DFT results

Formula, Space group, Case, Functional, Remark, Workfunction [eV], experiment
CoPd, -, "slab model of the (11-20) surface, about 8 Å thick", DFT (PBEsol), -, 4.7, -
LaCuAl3, -, "slab model of the (100) surface, about 8 Å thick, with Co for the outermost Cu", DFT-LDA, -, 4.0, -
Mn3Ir, -, "slab model of the (0001) surface, about 8 Å thick, with Al for the outermost Mn", PW91, -, 4.8, -
TiNbRu2, -, "slab model of the (110) surface, about 9 Å thick, with Ir for the outermost Ru", r2SCAN meta-GGA, -, 4.3, -
FeB-type HfSi, -, "(100) facet, 10.4 Å film", rVV10, -, 3.2, -
WN, P63mc, "(10-10) facet, 10.0 Å film", DFT (PBE), -, 4.8, WN (phase not stated): work function = 5 eV
fcc Ag, -, "(001) facet, 14.2 Å film", DFT (PBEsol), -, 4.4, "work function = 4.64 eV (fcc, single crystal, (001) face)"
WSiC2, R3m, "(11-20) facet, 7.8 Å film", DFT (PBE), -, 4.6, -
NbRh, P4/mmm, "(110) facet, 10.0 Å film", optB88-vdW, -, 4.5, -
Co2GeSi, P21, "(001) surface, 9.0 Å film", DFT (PBEsol), -, 4.6, -
ZrSiC2, P63mc, "(11-20) facet, 4.9 Å film", revPBE, -, 3.1, -
HfTiC, Cmmm, "(010) surface, 3.8 Å film", r2SCAN meta-GGA, -, 3.8, -
LuS, P63/mmc, "(10-10) surface, 18.8 Å film", DFT (PBEsol), -, 3.7, -
CoNiSnSi, P4mm, "(110) surface, 9.1 Å film", DFT (PBEsol), -, 4.6, -
cubic NbC, -, "(001) facet, 8.9 Å film", DFT (PBE), -, 3.5, NbC (Fm-3m): work function = 3.8 eV
NiPt, R-3m, "(11-20) facet, 5.4 Å film", DFT-LDA, -, 5.1, -
ordered Sn0.5Ge0.5Sb, R3m, "(11-20) facet, 4.8 Å film", DFT (PBEsol), -, 4.1, -
WVS3Te, Pmn21, "sheet, 2 layers", optB88-vdW, doubtful, 6.0, -
NiAgAl2, R-3m, "(11-20) facet, 7.0 Å film", WC, -, 4.3, -
WIrO4, Cmmm, "(100) facet, 9.9 Å film", r2SCAN meta-GGA, -, 5.7, -
Ta2NbCN2, Amm2, "(010) facet, 13.8 Å film", r2SCAN meta-GGA, -, 4.5, -
PdNiGe2, Pmn21, "(100) surface, 5.3 Å film", r2SCAN meta-GGA, -, 4.4, -
C40 TaSi2, -, "(0001) facet, 8.7 Å film", DFT (PBE), -, 4.3, TaSi2 (P6222): work function = 4.71 eV (298 K)
PdNiGeSi, -, "slab model of the (100) surface, about 8 Å thick (on the ordered crystal's own axes), with Ta for the outermost Ge", DFT (PBE), -, 4.4, -